PET-OMAD-S (machine-learned potential) run on ZnCdV2O7 (C2) (remark: doubtful: the cell and its end members may not have kept one structure) finished: energy of mixing ΔE_mix (reference states: Cd₂V₂O₇ and Zn₂V₂O₇, both in space group C2/m) = 5.413 meV atom⁻¹